At the DFT-r2SCAN level, an interstitial H atom in 4H-silicon carbide (P6₃mc) (total spin moment of 0 μB in the +1 charge state and 1 μB in the 0 charge state) (remark: a lower electronic state was found; one charge is never the lowest (negative U); one vibration describes it poorly; such values missed their lab check) shows a mean number of phonons emitted (Huang–Rhys factor) on relaxing in charge state +1 from the charge 0 geometry of 16, an effective harmonic phonon energy of the q = +1 potential energy curve in the +1/0 configuration coordinate diagram of 150 meV and an effective harmonic phonon energy of the q = 0 potential energy curve in the +1/0 configuration coordinate diagram of 71 meV.
According to DD-r2SCAN, Sn on Si's site next to interstitial Si in diamond cubic Si (Fd-3m) (net spin 1 μB at charge +1 and 0 μB at charge 0, in a metastable form at charge +1) (remark: one charge is never the lowest (negative U); it has rearranged away from the named sites; the pair isn't bound at some charges; one vibration describes it poorly; such values missed their lab check) has a mean number of phonons emitted (Huang–Rhys factor) on relaxing in charge state +1 from the charge 0 geometry of 19, an effective harmonic phonon energy of the q = +1 potential energy curve in the +1/0 configuration coordinate diagram of 32 meV, a mean number of phonons emitted (Huang–Rhys factor) on relaxing in charge state 0 from the charge +1 geometry of 6.1, an effective harmonic phonon energy of the q = 0 potential energy curve in the +1/0 configuration coordinate diagram of 20 meV and an emission bandwidth at 0 K for hole capture by a center of charge 0 of 0.08 eV.
At the DFT-HSE06 level, substitutional Pt on the Hf site in HZO (HfZrO₄) (Pc) (total spin moment of 1 μB in the -3 charge state and 0 μB in the -4 charge state) (remark: it has rearranged away from the named sites; one charge is never the lowest (negative U); one vibration describes it poorly; such values missed their lab check) shows a mean number of phonons emitted (Huang–Rhys factor) on relaxing in charge state -3 from the charge -4 geometry of 94, an effective harmonic phonon energy of the q = -3 potential energy curve in the -3/-4 configuration coordinate diagram of 13 meV, a mean number of phonons emitted (Huang–Rhys factor) on relaxing in charge state -4 from the charge -3 geometry of 70 and an effective harmonic phonon energy of the q = -4 potential energy curve in the -3/-4 configuration coordinate diagram of 18 meV.
At the HISS level, P on O's site in monoclinic HfO2 (P21/c) (on the O site with 3 Hf neighbours at a mean 2.08 Å, net spin 0 μB at charge +3 and 1 μB at charge +2, in a metastable form at charge +3) (remark: it has rearranged away from the named sites; one charge is never the lowest (negative U); one vibration describes it poorly; such values missed their lab check) shows a mean number of phonons emitted (Huang–Rhys factor) on relaxing in charge state +3 from the charge +2 geometry of 39, an effective harmonic phonon energy of the q = +3 potential energy curve in the +3/+2 configuration coordinate diagram of 60 meV, a mean number of phonons emitted (Huang–Rhys factor) on relaxing in charge state +2 from the charge +3 geometry of 50, an effective harmonic phonon energy of the q = +2 potential energy curve in the +3/+2 configuration coordinate diagram of 27 meV and a FWHM at 0 K of the luminescence from electron capture by a centre of charge +3 of 0.41 eV.
According to DFT-HSE06, an interstitial N atom in alpha-quartz silica (M_tot = 0 μ_B at q = -1, M_tot = 1 μ_B at q = -2, metastable state at q = -1) (remark: a lower electronic state was found; one charge is never the lowest (negative U); one vibration describes it poorly; from an extrapolated curve; such values missed their lab check) has a mean number of phonons emitted (Huang–Rhys factor) on relaxing in charge state -2 from the charge -1 geometry of 130.
At the DD-r2SCAN level, a defect pair of substitutional Sn on the Ga site and the O vacancy in IGZO (InGaZnO₄) (P2/m) (ordered-cation cell, O site, neighbours 1 Ga + 3 In, d_avg = 2.15 Å, M = 0 μB (q = +3), M = 1 μB (q = +2), metastable at q = +2) (remark: one charge is never the lowest (negative U); the pair isn't bound at some charges; one vibration describes it poorly; from an extrapolated curve; such values missed their lab check) shows a mean number of phonons emitted (Huang–Rhys factor) on relaxing in charge state +2 from the charge +3 geometry of 61.
According to HISS, substitutional P on the Si site in hafnon (hafnium silicate) (total spin moment of 1 μB in the 0 charge state and 0 μB in the -1 charge state) (remark: one charge is never the lowest (negative U); it has rearranged away from the named sites; one vibration describes it poorly; such values missed their lab check) has a mean number of phonons emitted (Huang–Rhys factor) on relaxing in charge state 0 from the charge -1 geometry of 47, an effective harmonic phonon energy of the q = 0 potential energy curve in the 0/-1 configuration coordinate diagram of 68 meV, a mean number of phonons emitted (Huang–Rhys factor) on relaxing in charge state -1 from the charge 0 geometry of 48, an effective harmonic phonon energy of the q = -1 potential energy curve in the 0/-1 configuration coordinate diagram of 51 meV and an emission bandwidth at 0 K for hole capture by a center of charge -1 of 0.58 eV.
According to DFT-HSE06, an interstitial Rh atom in sapphire (alumina) (total spin moment of 1 μB in the 0 charge state and 0 μB in the -1 charge state) (remark: one vibration describes it poorly; such values missed their lab check) has a mean number of phonons emitted (Huang–Rhys factor) on relaxing in charge state 0 from the charge -1 geometry of 78, an effective harmonic phonon energy of the q = 0 potential energy curve in the 0/-1 configuration coordinate diagram of 21 meV, a mean number of phonons emitted (Huang–Rhys factor) on relaxing in charge state -1 from the charge 0 geometry of 60, an effective harmonic phonon energy of the q = -1 potential energy curve in the 0/-1 configuration coordinate diagram of 26 meV and an emission bandwidth at 0 K for hole capture by a center of charge -1 of 0.56 eV.
At the HISS level, substitutional Sn on the Si site in disilicon dinitride oxide (Si₂N₂O) (Cmc2₁) (total spin moment of 1 μB in the -1 charge state and 0 μB in the -2 charge state) (remark: one charge is never the lowest (negative U); one vibration describes it poorly; such values missed their lab check) shows a mean number of phonons emitted (Huang–Rhys factor) on relaxing in charge state -1 from the charge -2 geometry of 70, an effective harmonic phonon energy of the q = -1 potential energy curve in the -1/-2 configuration coordinate diagram of 30 meV, a mean number of phonons emitted (Huang–Rhys factor) on relaxing in charge state -2 from the charge -1 geometry of 39, an effective harmonic phonon energy of the q = -2 potential energy curve in the -1/-2 configuration coordinate diagram of 48 meV and an emission bandwidth at 0 K for hole capture by a center of charge -2 of 0.59 eV.
According to HISS, As on O's site in β-Ga2O3 (C2/m) (on the O site with 4 Ga neighbours at a mean 2.01 Å, net spin 1 μB at charge +4 and 0 μB at charge +3) (remark: it has rearranged away from the named sites; one charge is never the lowest (negative U); an unsure charge correction; one vibration describes it poorly; such values missed their lab check) has a mean number of phonons emitted (Huang–Rhys factor) on relaxing in charge state +4 from the charge +3 geometry of 53, an effective harmonic phonon energy of the q = +4 potential energy curve in the +4/+3 configuration coordinate diagram of 28 meV, a mean number of phonons emitted (Huang–Rhys factor) on relaxing in charge state +3 from the charge +4 geometry of 60, an effective harmonic phonon energy of the q = +3 potential energy curve in the +4/+3 configuration coordinate diagram of 24 meV and a FWHM at 0 K of the luminescence from electron capture by a centre of charge +4 of 0.43 eV.
According to DFT-r2SCAN, an interstitial Au atom in alpha-gallium nitride (M_tot = 0 μ_B at q = +1, M_tot = 1 μ_B at q = 0, metastable state at q = +1) (remark: one vibration describes it poorly; from an extrapolated curve; such values missed their lab check) has a mean number of phonons emitted (Huang–Rhys factor) on relaxing in charge state 0 from the charge +1 geometry of 48.
At the DD-r2SCAN level, substitutional S on the O site in rock salt magnesium oxide (total spin moment of 0 μB in the +4 charge state and 1 μB in the +3 charge state) (remark: a lower electronic state was found; one charge is never the lowest (negative U); an unsure charge correction; one vibration describes it poorly; such values missed their lab check) shows a mean number of phonons emitted (Huang–Rhys factor) on relaxing in charge state +4 from the charge +3 geometry of 86, an effective harmonic phonon energy of the q = +4 potential energy curve in the +4/+3 configuration coordinate diagram of 42 meV, a mean number of phonons emitted (Huang–Rhys factor) on relaxing in charge state +3 from the charge +4 geometry of 110, an effective harmonic phonon energy of the q = +3 potential energy curve in the +4/+3 configuration coordinate diagram of 26 meV and a FWHM at 0 K of the luminescence from electron capture by a centre of charge +4 of 0.65 eV.